Computed values

r2SCAN+rVV10 run on gadolinium tin telluride GdSnTe in P4/nmm finished: bulk modulus = 59 GPa
r²SCAN run on A15 Nb₃Al finished: volume per atom = 17.4 Å^3/atom
r²SCAN run on GdHIF in R3̄m finished: bulk modulus = 25 GPa
r²SCAN run on Sr6YAl(BO3)6 in R-3 finished: LTC in the direction of easiest heat flow at 300 K from the phonon Boltzmann equation at the r2SCAN level = 2.57 W m⁻¹ K⁻¹
r2SCAN+rVV10 run on Bi3VO7 in P-1, (001) surface finished: E_vac − E_VBM = 6.13 eV
revTPSS run on MgCoNi intermetallic in Imma finished: density ρ = 6.09 g/cm³, electronic DOS g(EF) = 0.78 per eV per atom
r²SCAN run on alpha-WO₃(101) surface in P4/nmm finished: surface energy γ = 0.46 J/m^2
HSE06 run on PmTiO₃Cl in C2/m (remark: 4f levels left out) finished: theoretical band gap = 5.05 eV
HSE06 run on tantalum molybdenum oxide TaMo₂O₆ in P4₂/mnm finished: formation energy per atom = -2.23 eV atom⁻¹
HSE06, on the structure from r2SCAN+U run on double perovskite Gd₂ZnTiO₆ finished: optical permittivity ε_opt = 4.62
r²SCAN run on Y₂NiIn₈ intermetallic in P4/mmm, (113) facet, NSP calculation finished: workfunction = 4.07 eV
r²SCAN run on rubidium mercury tin selenide Rb₂HgSnSe₄ in I4̄2m finished: density ρ = 5.36 g/cm³, energy relative to competing phases = -9 meV atom⁻¹, cohesive energy Ec = 2.79 eV atom⁻¹
r²SCAN run on Sc₅MgGa₃ intermetallic in P6₃/mcm, (112̄2) facet finished: workfunction = 3.67 eV
Boltzmann equation in r2SCAN run on cadmium zinc sulfide Cd₂ZnS₃ in Imm2 finished: r2SCAN BTE coherent share of κ_lat at 300 K = 0.80 %, r2SCAN Boltzmann-transport lattice thermal conductivity anisotropy (highest/lowest direction) at 300 K = 1.18, r2SCAN BTE phonon thermal conductivity κph in the direction of poorest heat conduction at 300 K = 9.30 W m⁻¹ K⁻¹, average frequency-normalised phonon linewidth at 300 K (Boltzmann transport, r2SCAN) = 1.01 %, directionally averaged lattice contribution to the thermal conductivity at 300 K (DFT, r2SCAN) = 10.15 W m⁻¹ K⁻¹
r²SCAN run on magnesium nickel silicide Mg₃NiSi₃ in C2/m, (101̄) facet, NSP calculation finished: workfunction = 3.86 eV
r2SCAN's bands fitted to HSE06's (with spin-orbit coupling) run on LaCdAsO in P4/nmm, temperature: 300, bands: hse06, carriers: holes, doping: 19 finished: HSE06+SOC band gap of the bands used = 1.75 eV
r²SCAN run on lanthanum zinc rhodium sulfide La₃ZnRhS₇ in P6₃, (112̄0) facet finished: surface energy γ = 0.76 J/m^2
harmonic phonons in HSE06 (as a correction to r2SCAN's) run on calcium tantalum oxide Ca₄Ta₂O₉ in P3̄c1 finished: per-axis RMS thermal displacement of O atoms at 298 K from HSE06 = 0.083 angstrom, O-projected mean phonon frequency ⟨ω⟩ from HSE06 = 434 cm^-1
r²SCAN run on Mn₆FeCo intermetallic in P4/mmm finished: rigidity modulus = 78 GPa, modulus of elasticity in tension = 191 GPa
Boltzmann equation in the hybrid HSE06+D3 run on Sb₂Te₃ in R3̄m, temperature: 300 finished: orientationally averaged κph at T = 300 K from the BTE with HSE06 force constants = 2.04 W m⁻¹ K⁻¹, smallest eigenvalue of κ_lat (HSE06, phonon BTE, T = 300 K) = 1.338 W m⁻¹ K⁻¹, max-to-min anisotropy ratio of the phonon thermal conductivity at 300 K from HSE06 BTE calculations = 1.79, HSE06 mean relative line width of the phonon modes at 300 K from the Peierls-Boltzmann equation = 2.52 %, wave-like tunneling fraction of κL at 300 K from the Boltzmann transport equation with HSE06 = 7.51 %; vs experiment: thermal conductivity 2.4 W/(m K) (tetradymite, 300 K)
r²SCAN run on VFe3Al2 in P-3m1 (remark: the magnetic order is undecided) finished: net magnetization = 0.00 Bohr magnetons per atom
HSE06 run on neodymium thulium telluride NdTmTe₃ in Pnma (remark: 4f levels left out) finished: theoretical direct gap Eg^dir = 0.50 eV
Boltzmann equation in r2SCAN run on Gd3YO6 in R-3 (remark: without scattering by spins) finished: r2SCAN anisotropy ratio (max/min) of the lattice thermal conductivity κL at 300 K = 1.1, minimum over directions of the r2SCAN lattice thermal conductivity (LTC) at 300 K = 9.52 W m⁻¹ K⁻¹, average lattice thermal conductivity at 300 K from the Boltzmann transport equation with r2SCAN = 10.13 W m⁻¹ K⁻¹
r²SCAN run on CuPt-ordered InGaSb₂(112̄0) surface in R3m finished: surface energy γ = 0.45 J/m^2